CdRh2S4 (Fd-3m, cubic), interstitial H (H_i)
functional: the study of a defect (r2SCAN, against HSE06's band edges)
defect formation energy (DFE) with EF at the center of the band gap, under defect-favoring growth conditions: 1.64 eV
formation energy of H_i⁺ at the VBM: 0.67 eV